{"compound": "LaBiO2Te", "space_group": "Fmm2", "method": "PBEsol", "lattice parameter a [angstrom]": 5.710, "lattice parameter b [angstrom]": 5.711, "lattice parameter c [angstrom]": 12.66, "density [g/cm³]": 8.167, "average nearest-neighbor distance ⟨dNN⟩ [angstrom]": 2.565, "average distance between Bi and its 4 nearest neighbours [angstrom]": 2.332}